Within r²SCAN, La2Pt4In3 in Cmce is found to have a closest Pt–In contact distance of 2.70 Å and a closest La–Pt contact distance of 3.01 Å.
Zr3NiCu2Al3 in P-62m was studied in r²SCAN, where its closest Cu–Al contact distance equals 2.52 Å, its closest Ni–Al contact distance equals 2.54 Å and its closest Zr–Ni contact distance equals 2.67 Å.